DFT results

barium cerium oxide in Cmcm, #63
functional: DFT-r2SCAN
elastic shear modulus: 41 GPa
E-modulus: 107 GPa

NaCr$_2$O$_4$ in P2$_1$/m, #11
functional: r²SCAN+rVV10
elastic shear modulus: 46 GPa
E-modulus: 119 GPa